Computed values

polar Pca2₁ ZrO2 containing Ba on 3.12% of cation sites together with compensating O-site vacancies on 1.56% of O sites, polar-phase (001) in-plane lattice, ε_∥ = 0%, this phase in its lowest-energy epitaxial orientation, single quasirandom Zr31BaO63 supercell by r2SCAN+rVV10 => mean net Bader charge of Ba 1.53 e, mean net Bader charge of Zr 2.68 e, mean net Bader charge of O -1.34 e
HfO2 with the monoclinic P21/c structure, Ba acceptors on 9.38% of the cation sublattice, O-site vacancies (4.69%) providing charge compensation, fully relaxed Hf29Ba3O61 supercell, one special quasi-random structure by r2SCAN+rVV10 => mean net Bader charge of Ba 1.54 e, mean net Bader charge of Hf 2.71 e, mean net Bader charge of O -1.36 e
polar Pca2₁ HfO2 containing Ba on 3.12% of cation sites together with compensating O-site vacancies on 1.56% of O sites, (001) epitaxial film, +2% biaxial strain, alloy modeled by one Hf31BaO63 SQS by r2SCAN+rVV10 => mean net Bader charge of Ba 1.53 e, mean net Bader charge of Hf 2.73 e, mean net Bader charge of O -1.37 e
polar Pca2₁ Hf0.5Zr0.5O2 containing Ba on 6.25% of cation sites together with compensating O-site vacancies on 3.12% of O sites, (001) epitaxial film, -2% biaxial strain, alloy modeled by one Hf15Zr15Ba2O62 SQS by r2SCAN+rVV10 => mean net Bader charge of Ba 1.52 e, mean net Bader charge of Hf 2.71 e, mean net Bader charge of Zr 2.67 e, mean net Bader charge of O -1.35 e
polar Pca2₁ ZrO2 containing Ba on 6.25% of cation sites together with compensating O-site vacancies on 3.12% of O sites, fully relaxed Zr30Ba2O62 supercell, one special quasi-random structure by r2SCAN+rVV10 => mean net Bader charge of Ba 1.54 e, mean net Bader charge of Zr 2.68 e, mean net Bader charge of O -1.34 e
polar orthorhombic (Pca21) ZrO2 with Ba on 6.25% of the cation sites and compensating vacancies on 3.12% of the O sites, (001) film at 0% biaxial strain, one quasi-random Zr30Ba2O62 cell by r2SCAN+rVV10 => mean net Bader charge of Ba 1.54 e, mean net Bader charge of Zr 2.68 e, mean net Bader charge of O -1.34 e
polar Pca2₁ Hf0.5Zr0.5O2 containing Ba on 3.12% of cation sites together with compensating O-site vacancies on 1.56% of O sites, (001) epitaxial film, -3% biaxial strain, alloy modeled by one Zr16Hf15BaO63 SQS by r2SCAN+rVV10 => mean net Bader charge of Ba 1.52 e, mean net Bader charge of Hf 2.72 e, mean net Bader charge of Zr 2.68 e, mean net Bader charge of O -1.35 e
tetragonal (P42/nmc) phase of HfO2 doped with Ba on 6.25% of cation sites, with 3.12% of the O sites vacant for charge compensation, polar-phase (001) in-plane lattice, ε_∥ = +2%, this phase in its lowest-energy epitaxial orientation, single quasirandom Hf30Ba2O62 supercell by r2SCAN+rVV10 (remark: the tetragonal cell is distorted, and is tetragonal only on average) => mean net Bader charge of Ba 1.55 e, mean net Bader charge of Hf 2.72 e, mean net Bader charge of O -1.37 e
Ba-doped antipolar orthorhombic Pbca ZrO2 with 9.38% Ba on the cation sites and 4.69% charge-compensating O vacancies on the O sites, fully relaxed Zr29Ba3O61 supercell, one special quasi-random structure by r2SCAN+rVV10 => mean net Bader charge of Ba 1.54 e, mean net Bader charge of Zr 2.67 e, mean net Bader charge of O -1.35 e
polar Pca2₁ HfO2 containing Ba on 6.25% of cation sites together with compensating O-site vacancies on 3.12% of O sites, fully relaxed Hf30Ba2O62 supercell, one special quasi-random structure by r2SCAN+rVV10 => mean net Bader charge of Ba 1.53 e, mean net Bader charge of Hf 2.72 e, mean net Bader charge of O -1.36 e
Hf0.5Zr0.5O2 with the monoclinic P21/c structure, Ba acceptors on 6.25% of the cation sublattice, O-site vacancies (3.12%) providing charge compensation, fully relaxed Hf15Zr15Ba2O62 supercell, one special quasi-random structure by r2SCAN+rVV10 => mean net Bader charge of Ba 1.54 e, mean net Bader charge of Hf 2.71 e, mean net Bader charge of Zr 2.67 e, mean net Bader charge of O -1.35 e
Pbcn-phase HfO2 with Ba substituting 3.12% of the cations, compensated by O vacancies at 1.56% of O sites, fully relaxed Hf31BaO63 supercell, one special quasi-random structure by r2SCAN+rVV10 => mean net Bader charge of Ba 1.55 e, mean net Bader charge of Hf 2.73 e, mean net Bader charge of O -1.37 e